| crystal | case | method | remark | result |
|---|---|---|---|---|
| Al(Me-amd) adsorbed on Al-terminated Ni2Al3(10-11) | Me-amd: N,N'-dimethylacetamidinate | optB88-vdW//rev-vdW-DF2 | the same calculation in rev-vdW-DF2 missed its lab check | reaction energy to form it from solid aluminum and gaseous CH4, NH3 and H2 1.93 eV |
| Rh(100) with adsorbed CHCCHCHO | - | optB88-vdW//rev-vdW-DF2 | the same calculation in rev-vdW-DF2 missed its lab check | energy of formation from CH4(g), H2O(g) and H2(g) 3.53 eV |
| interstitial carbon close to the interface of Al2O3 with the (0001) face of 4H-SiC | 3.1 Å into the amorphous Al2O3 from interface 1, the Si face, (0001), of 4H-SiC against Al2O3, bonded to 1 Al + 2 O at charge +2, bonded to 4 Al at charge -4, Fermi level at the VBM of 4H-SiC, against graphite | HSE06 | one site in one model; its depth differs with its charge; not checked against measurements | ΔE_f, charge state +2 1.92 eV; ΔE_f, charge state +1 3.02 eV |
| CH3CHOH adsorbed on Ru(0001) precovered with 2.9 tmm per nm² | 1.02 nm² cell, tmm: trimethylenemethane | rev-vdW-DF2 | this method missed its lab check on clean surfaces | energy of formation from CH4(g), H2O(g) and H2(g) 2.25 eV; change in adsorbate binding energy from the clean surface (positive = weakened, negative = strengthened) 1.02 eV |
| Al(CH3)Cl adsorbed on Al-terminated D023-ZrAl3(110) | - | rev-vdW-DF2 | this method missed its lab check | reaction energy to form it from solid aluminum and gaseous CH4, HCl and H2 -1.63 eV |
| Cp adsorbed on Ni-terminated δ-Ni2Si(100) (axes b < a < c) precovered with 15.3 Si per nm² | supercell area of 1.05 nm² | rev-vdW-DF2 | this method missed its lab check on clean surfaces | reaction energy of formation from gaseous CH4 and gaseous H2 5.22 eV; change in adsorbate binding energy from the clean surface (positive = weakened, negative = strengthened) 0.73 eV |
| interstitial H near the interface of Al2O3 on In0.5Ga0.5As(110) | 0.1 Å into the amorphous Al2O3 from interface 2, the lower (110) face of In0.5Ga0.5As against Al2O3, bonded to 1 As at charge +1, bonded to 1 As at charge -1, Fermi level at the VBM of In0.5Ga0.5As, against H2 molecules | HSE06 | one site in one model; not checked against measurements | ΔE_f, charge state +1 -0.45 eV; ΔE_f, charge state 0 0.93 eV |
| interstitial O near the interface of SiO2 on Si(110) | 1.7 Å into the Si from interface 1, bonded to 2 Si at charge 0, bonded to 2 Si at charge -2, Fermi level at the VBM of Si, against O2 molecules | HSE06 | one site in one model; its rebonding leaves an atom further out short of a bond; its depth differs with its charge; not checked against measurements | ΔE_f, charge state -1 0.70 eV; ΔE_f, charge state -2 1.65 eV |
| CCCHC(CF2)O on the Al/Cu-terminated (101) facet of the θ phase of CuAl2 | - | optB88-vdW//rev-vdW-DF2 | the same calculation in rev-vdW-DF2 missed its lab check | formation energy (gas-phase reference states: CH4, H2O, HF, H2) 7.67 eV |
| CH2C(CH)CH2(ads) on HfN(100) with Hf/N termination | - | r2SCAN+rVV10//rev-vdW-DF2 | the same calculation in rev-vdW-DF2 missed its lab check | reaction energy of formation from gaseous CH4 and gaseous H2 3.52 eV |
| H interstitial defect near the HfO2–GaAs(110) interface | 0.2 Å into the GaAs from interface 2, the lower (110) face of GaAs against HfO2, bonded to 1 O at charge +1, bonded to 2 Hf at charge -1, Fermi level at the VBM of GaAs, against H2 molecules | HISS | one site in one model; not checked against measurements | ΔE_f, charge state +1 -0.14 eV; ΔE_f, charge state 0 1.57 eV |
| NH2(ad) on an Ir(211) slab preloaded with 1.6 C5H4Et groups per nm² | supercell area of 1.82 nm² | RPBE//rev-vdW-DF2 | the same calculation in rev-vdW-DF2 missed its lab check on clean surfaces | reaction energy of formation from gaseous NH3 and gaseous H2 -0.61 eV |
| interstitial Si atom in the vicinity of the SiO2/Si3N4 interface | 2.3 Å into the amorphous Si3N4 from interface 1, bonded to 2 N at charge +2, bonded to 1 N + 3 Si at charge -2, Fermi level at the VBM of amorphous Si3N4, against Si | HISS | one site in one model; its rebonding leaves an atom further out short of a bond; not converged with the cell's size; not checked against measurements | ΔE_f, charge state +2 -1.61 eV |
| interstitial O near the interface of SiO2 with GaN of either polarity | 0.2 Å into the GaN from interface 1, the Ga face, (0001), of GaN against SiO2, bonded to 4 Ga at charge +2, bonded to 3 Ga at charge -2, Fermi level at the VBM of GaN, against O2 molecules | r2SCAN | one site in one model; not converged with the cell's size; its depth differs with its charge; not checked against measurements | ΔE_f, charge state -1 1.48 eV; ΔE_f, charge state -2 3.59 eV |
| interstitial C near the polar-face SiO2/4H-SiC interfaces, model 3 | 1.3 Å into the amorphous SiO2 from interface 1, the Si face, (0001), of 4H-SiC against SiO2, bonded to 1 O + 1 Si at charge +2, bonded to 1 O + 2 Si at charge -2, Fermi level at the VBM of 4H-SiC, against graphite | HSE06 | one site in one model; includes a wider rearrangement of the stack; not checked against measurements | ΔE_f, charge state +2 3.33 eV; ΔE_f, charge state +1 3.21 eV; ΔE_f, charge state 0 3.57 eV; ΔE_f, charge state -1 6.55 eV; ΔE_f, charge state -2 9.96 eV |
| CH3C(CH2)NCCHN(ads) on CoSi2(110) with Co/Si termination | - | rev-vdW-DF2 | this method missed its lab check | energy of formation from CH4(g), NH3(g) and H2(g) 5.45 eV |
| an N vacancy near the interface of pseudomorphic Al0.5Ga0.5N on GaN(0001) | 6.0 Å into the Al0.5Ga0.5N from interface 1, the Ga face, (0001), of GaN against Al0.5Ga0.5N, at a site bonded to 2 Al + 2 Ga, Fermi level at the VBM of GaN, against N2 molecules | HSE06 | one site in one model; not checked against measurements | ΔE_f, charge state +3 0.32 eV; ΔE_f, charge state +2 1.10 eV; ΔE_f, charge state +1 1.70 eV; ΔE_f, charge state 0 5.07 eV; ΔE_f, charge state -1 8.72 eV |
| interstitial H near the interface of Si3N4 with Al0.25Ga0.75N of either polarity | 0.1 Å into the amorphous Si3N4 from interface 2, the N face, (000-1), of Al0.25Ga0.75N against Si3N4, bonded to 1 N at charge +1, bonded to 1 Si at charge -1, Fermi level at the VBM of Al0.25Ga0.75N, against H2 molecules | HISS | one site in one model; not checked against measurements | ΔE_f, charge state +1 -4.04 eV |
| Pt(111) with adsorbed CH2NCH2 | - | optB88-vdW//rev-vdW-DF2 | the same calculation in rev-vdW-DF2 missed its lab check | energy of formation from CH4(g), NH3(g) and H2(g) 1.97 eV |
| extra germanium atom in an interstitial position near the boundary between HfO2/SiO2 and the (001) face of Si0.75Ge0.25 strained to match silicon | 0.9 Å into the Si0.75Ge0.25 from interface 4, the lower (001) face of Si0.75Ge0.25 against SiO2, bonded to 3 O at charge +2, bonded to 2 Si at charge -1, Fermi level at the VBM of Si0.75Ge0.25, against Ge | HSE06 | one site in one model; not checked against measurements | ΔE_f, charge state +1 2.29 eV; ΔE_f, charge state 0 2.10 eV; ΔE_f, charge state -1 3.79 eV |
| SiH2Cl on Ni/Si-terminated NiSi(111) + 0.6 iPr-dad/nm² precoverage | 1.54 nm² cell, iPr-dad: 1,4-diisopropyl-1,4-diazabutadiene | RPBE//rev-vdW-DF2 | the same calculation in rev-vdW-DF2 missed its lab check on clean surfaces | energy of formation from SiH4(g), HCl(g) and H2(g) -1.21 eV |
| CH2 adsorbed on Mo(110) precovered with 8.9 Cl per nm² | 1.12 nm² cell | optB88-vdW//rev-vdW-DF2 | the same calculation in rev-vdW-DF2 missed its lab check on clean surfaces; the layer rearranges into a higher form than its reference, and a lower one may exist | reaction energy of formation from gaseous CH4 and gaseous H2 1.37 eV; change in adsorbate binding energy from the clean surface (positive = weakened, negative = strengthened) 1.07 eV |
| Si on Hf's site near the interface of HfO2 on Si(001) | 2.4 Å into the amorphous HfO2 from interface 2, the lower (001) face of Si against HfO2, at a site bonded to 7 O, Fermi level at the VBM of Si, against Si and hcp Hf | r2SCAN | one site in one model; not checked against measurements | ΔE_f, charge state 0 3.38 eV |
| H_i near the HfO2/InP(001) interface with In termination | 4.5 Å into the InP from interface 2, the lower cation-terminated (001) face of InP against HfO2, bonded to 1 H at charge +1, bonded to 1 In at charge -1, Fermi level at the VBM of InP, against H2 molecules | HSE06 | one site in one model; not checked against measurements | ΔE_f, charge state 0 1.48 eV |